Task: estimate the DFT (r2SCAN) result for a neutral C interstitial in Mg14NiSn (P-6m2) (32-atom cell) (remark: doubtful: the cells may differ in a second way, such as a distortion that only some of them made, so their differences needn't come from the stated change).
Answer: largest displacement of a host atom 1.269 Å

Q: What does DFT (r2SCAN) give for neutral lithium at an interstitial site (Li_i) in CoC6N6H3 (P-31m) (32-atom cell)?
A: The largest displacement of a host atom is 0.331 Å.

Q: What does hybrid DFT (HSE06) give for a neutral native nitrogen interstitial (N_i) in BaLaNO (Pmc21) (32-atom cell)?
A: The largest displacement of a host atom is 0.236 Å.

Q: What does DFT (r2SCAN) give for a neutral vacancy on the hafnium sublattice (V_Hf) (14-fold site) in Hf6PtIn2 intermetallic (P-62m) (27-atom cell)?
A: The largest displacement of a host atom is 0.179 Å.

Task: estimate the DFT (r2SCAN) result for neutral hydrogen at an interstitial site (H_i) in Cd4Hg2Se5Te (P3m1) (48-atom cell).
Answer: largest displacement of a host atom 1.126 Å

Q: What does DFT-PBEsol give for a neutral vacancy on the indium sublattice (V_In) (next to 1 N) in In3NP2 (P3m1) (under +0.8% of biaxial strain in the (0001) plane ({111} on the underlying cubic axes), 24-atom cell)?
A: The largest displacement of a host atom is 0.391 Å.

Q: What does DFT (r2SCAN) give for neutral nitrogen at an interstitial site (N_i) in Ti2NbAl9 intermetallic (Immm) (36-atom cell)?
A: The largest displacement of a host atom is 0.089 Å.

Q: What does DFT (r2SCAN) give for neutral oxygen at an interstitial site (O_i) in bcc Sr (32-atom cell)?
A: The largest displacement of a host atom is 0.345 Å.